Formula	Symmetry	measured	Theory	Remark	Computed minimum direct energy gap [eV]
monoclinic samarium oxide	-	Sm2O3 (B-form, C2/m): optical gap 5.04 eV (film, 298 K, UV absorption edge)	DFT-r2SCAN	4f levels left out	4.41
SnZrO3	R-3	-	DFT-HSE06	-	4.05